DFT results

(100)-oriented ordered Ga0.5Al0.5N surface (space group Pmn2_1, no. 31), 4.8 Å thin film
functional: GGA-PBE
mean NN distance: 1.850 Å
slab thickness between the outermost nuclei: 3.260 Å
minimum distance between any two atoms: 1.803 Å

(010)-oriented MoGeSi surface (space group Fdd2, no. 43), 8.8 Å thin film
functional: r²SCAN
mean NN distance: 2.491 Å
slab thickness between the outermost nuclei: 7.024 Å
minimum distance between any two atoms: 2.419 Å

TaMoSe4 (space group Pmmn), sheet, 2 layers
functional: PBE+D3(BJ)
mean NN distance: 2.554 Å
vertical height h between the lowest and highest atoms: 9.685 Å
average spacing between neighboring layers: 6.303 Å

La2PI2 (space group P-3m1, no. 164), atomically thin sheet, N = 2 layers
functional: PBE+D3(BJ)
mean NN distance: 3.074 Å
vertical height h between the lowest and highest atoms: 18.31 Å
average spacing between neighboring layers: 10.82 Å

(11-20)-oriented In2NAs surface (space group P3m1, no. 156), 5.8 Å thin film
functional: GGA-PBEsol
mean NN distance: 2.241 Å
slab thickness between the outermost nuclei: 4.850 Å
minimum distance between any two atoms: 2.075 Å

MoCrSi2 (space group P21), (001) surface, 9.4 Å film
functional: r²SCAN
mean NN distance: 2.392 Å
slab thickness between the outermost nuclei: 7.722 Å
minimum distance between any two atoms: 2.354 Å

ZnSiP2 (space group P3m1), (11-20) surface, 9.5 Å film
functional: GGA-PBE
mean NN distance: 2.240 Å
slab thickness between the outermost nuclei: 8.391 Å
minimum distance between any two atoms: 2.132 Å

ordered GaSe0.75S0.25 (space group Cm, no. 8), atomically thin sheet, thickness 1 layer
functional: r2SCAN+D3(BJ)
mean NN distance: 2.407 Å
vertical height h between the lowest and highest atoms: 4.798 Å
cell parameter a: 3.708 Å
cell parameter along the b axis: 6.418 Å